Formula	Space group	System	Theory	Remark	Result	observed
orthorhombic Fe7NiB4	Amm2	-	r²SCAN	-	average DOS within approximately ±0.4 eV of the Fermi level 0.470 states/eV per atom; DOS spin polarization near EF -39.03 %; maximum atom-resolved spin moment 2.523 μ_B	-
BaCu2As2	-	(101) thin film, about 8 Å thick, orientation given in the ordered crystal's axes, with bismuth in place of the outermost arsenic	PBEsol	-	average DOS within approximately ±0.2 eV of the Fermi level 0.519 states/eV per atom	-
(11-20)-oriented trigonal InGaNAs surface	P3m1	7.4 Å thick film	RPBE+D3	-	IP 4.48 eV	-
cubic spinel Ge3N4	-	neutral V_{Ge} (6-fold site), 28 atoms/cell	PBEsol	doubtful	calculated largest Eg near the Fermi energy 1.456 eV	-
6H-ZnS	-	Cu_{Zn} (site 2 of 3), 1 of 18 replaced	PBE+D3(BJ)	doubtful	total magnetic moment per cell 0.121 μ_B; maximum atom-resolved spin moment 0.041 μ_B	-
(010)-oriented orthorhombic ScNb2VB4 surface	Amm2	8.3 Å thick film	r²SCAN	-	surface energy 3.30 J/m²	-
trigonal Ti6V3WSi6	P312	-	optB88-vdW	-	heat of formation -0.62 eV per atom	-
(11-20)-oriented trigonal PdNiAgIn2 surface	P3m1	6.5 Å thick film	PBEsol	doubtful	average DOS within approximately ±0.2 eV of the Fermi level 0.557 states/eV per atom	-
(100)-oriented orthorhombic ordered Zr0.5Ti0.5Si surface	Pmn21	7.5 Å thick film	LDA	-	work function 3.99 eV	-
(110)-oriented cubic AlN surface	F-43m	9.3 Å thick film	PBE+D3(BJ)	-	electron affinity (EA) 2.95 eV	AlN (P63mc): electron affinity 1.9 eV
zinc-blende BP	F-43m	(110) surface, 8.0 Å film	HSE06@PBE	-	calculated VBM–CBM gap 1.42 eV	bulk BP (zincblende, F-43m): band gap 2.1 eV (300 K)
thortveitite (Sc2Si2O7)	C2/m	(110) surface, 15.2 Å thick film	SevenNet-0+D3(BJ) (machine-learned potential)	-	surface energy 1.15 J/m²	-
(110)-oriented tetragonal ZrTi2N3 surface	I4/mmm	6.6 Å thick film	MACE-MPA-0 (machine-learned potential)	-	surface energy 1.35 J/m²	-
(001)-oriented cubic FeRu surface	Fd-3m	7.3 Å thick film	optB88-vdW	not the ground state	total magnetic moment per atom 1.09 μ_B/atom	-
Cu2Sb	P4/nmm	Ga substituting for Sb, 1 in 8	AM05	doubtful: it includes the strain energy of another functional's geometry	substitution energy E_sub 0.12 eV	-
Ag	-	(111) thin film, thickness of about 9 Å, with substitution of the outermost Ag by Fe	WC	-	calculated VBM–CBM gap 0.00 eV	-
trigonal WMoSSe3	P3m1	neutral Mo_{W}, 24 atoms/cell	rev-vdW-DF2	-	average outward displacement of the defect's nearest neighbors -0.003 angstrom; maximum atomic displacement in the host lattice 0.006 angstrom	-
(110)-oriented zinc-blende AlSb surface	-	13.2 Å thick film	HSE06@PBE	-	calculated VBM–CBM gap 1.25 eV	bulk AlSb (zincblende, F-43m): band gap 1.6 eV (0 K)
cubic CsKAgInBr6	F-43m	-	PBEsol	-	heat of formation -1.24 eV per atom	-
monoclinic Mg2SnSiN4	C2	Al_{Sn}, 1 of 4 replaced	PBE	doubtful	substitution energy E_sub -1.22 eV	-
(110)-oriented chalcopyrite AgGaSe2 surface	-	6.3 Å thick film	PBEsol	-	IP 5.76 eV	-
ferroelectric LiTaO3	-	neutral V_{Li}, 40 atoms/cell	WC	-	total magnetic moment per cell 1 μ_B; maximum atom-resolved spin moment 0.118 μ_B	-
cubic La3In	Fm-3m	-	PBE	-	heat of formation -0.16 eV per atom	-
monoclinic NaLiY2O4	P21	neutral Li_{Na}, 32 atoms/cell	PBE0@PBE	-	calculated largest Eg near the Fermi energy 6.731 eV; calculated HOMO-LUMO gap 6.731 eV	-